DFT results

## CaHgPoTe (Pmmm), (010) surface
r2SCAN+rVV10 results
surface formation energy: 0.38 J m-2

## Fe4Pt2CuGa (I4/mmm), (100) surface plane
DFT (r2SCAN) results
surface formation energy: 2.03 J m-2

## SmTaON2 (Pnma), (010) surface plane
r2SCAN+rVV10 results
remark: perhaps lowered by a distortion
surface formation energy: 1.81 J m-2

## ThCr2Ge2 (I4/mmm), (104) surface plane
DFT (PBEsol) results
surface formation energy: 1.59 J m-2

## S (C2/c), (021) surface plane
r2SCAN+D4 results
remark: perhaps lowered by a distortion
surface formation energy: 0.04 J m-2

## AgInSn2As4 (I-4), (110) surface plane
r2SCAN+rVV10 results
surface formation energy: 0.71 J m-2

## Ba2Sb2Te5 (P21/c), (010) surface plane
DFT (r2SCAN) results
surface formation energy: 0.28 J m-2

## Be3SiB2 (I-42d), (112) surface plane
DFT (r2SCAN) results
remark: may be polar
surface formation energy: 1.52 J m-2

## Cs2MnVSe4 (P4222), (001) surface plane
r2SCAN+rVV10 results
remark: may be polar
surface formation energy: 0.63 J m-2

## Mn2Co3Al (Cmmm), (021) surface plane
DFT (r2SCAN) results
surface formation energy: 2.22 J m-2

## VSe2 (P-3m1), (0001) surface plane
DFT (LDA) results
surface formation energy: 0.13 J m-2

## BaCa2(AsO4)2 (R-3), (2-1-13) surface plane
DFT (r2SCAN) results
surface formation energy: 0.79 J m-2

## FeNi4 (I4/m), (101) surface plane
DFT (r2SCAN) results
surface formation energy: 2.59 J m-2

## Na2BeSiO4 (I-4), (100) surface plane
DFT (r2SCAN) results
surface formation energy: 0.80 J m-2

## Zr5C4Sb (Pmma), (100) surface plane
DFT (r2SCAN) results
surface formation energy: 0.02 J m-2

## Ta5CuC4 (P63/mmc), (0001) surface plane
DFT (r2SCAN) results
surface formation energy: 1.84 J m-2

## NaFeO2 (Pna21), (100) surface plane
DFT (r2SCAN) results
surface formation energy: 1.10 J m-2

## Cu2MgSnS4 (Pm), (001) surface plane
r2SCAN+rVV10 results
surface formation energy: 0.69 J m-2

## low-temperature Mn4Al11, (-111) surface plane
DFT (r2SCAN) results
surface formation energy: 1.49 J m-2

## Ta5Re2Os8Al5 (I4/mmm), (116) surface plane
DFT (r2SCAN) results
surface formation energy: 3.36 J m-2

## zinc-blende CdS (F-43m), (110) surface plane
DFT (r2SCAN) results
surface formation energy: 0.46 J m-2

## MgVMo3N6 (P-6c2), (0001) surface
DFT (r2SCAN) results
surface formation energy: 2.18 J m-2

## MnSn(OH)6 (R-3), (10-11) surface
r2SCAN+rVV10 results
surface formation energy: 0.67 J m-2

## ThMn2GaSi (I4mm), (112) surface plane
DFT (r2SCAN) results
surface formation energy: 1.47 J m-2